First-principles data

Task: estimate the DFT (LDA) result for Sn2FeNbO6 (space group P4/mmm, No. 123).
Answer: DOS near EF (about ±0.2 eV) 0.339 states/eV per atom, degree of spin polarisation around EF -54.91 % and highest spin moment of any atom 2.392 μB

Q: What does DFT-PBEsol give for HfSn2O6 (space group P-3m1, No. 164)?
A: The conduction-band effective mass is 0.26 m₀.

Task: estimate the PBE+U result for a nanosheet of FeCrO4 (uniaxial strain εyy = +1.5%, y in-plane and ⊥ shortest lattice vector).
Answer: DOS near EF (about ±0.2 eV) 0.076 states/eV per atom, degree of spin polarisation around EF 100 % and highest spin moment of any atom 3.467 μB

Q: What does PBE+U give for FeVSbO6 (space group P4_2nm, No. 102)?
A: The E_form is -2.06 eV/atom.

Task: estimate the DFT-PBE result for Y2Cl3 (space group C2/m, No. 12) (biaxially strained by +3.6% in the (001) plane).
Answer: V/N 28.6 Å^3/atom

Q: What does rev-vdW-DF2 give for TiSi2O6 (space group C2, No. 5) (keeping the Si2GeO6 lattice)?
A: The hole eff. mass (directional harmonic avg.) is 1.961 m₀.

Q: What does DFT-PBEsol give for MgGaTe2I (space group P2/m, No. 10)?
A: The E_form is -0.37 eV/atom.

Q: What does optB88-vdW give for a nanosheet of Bi5SbTe9?
A: The conduction-band effective mass is 0.10 m₀.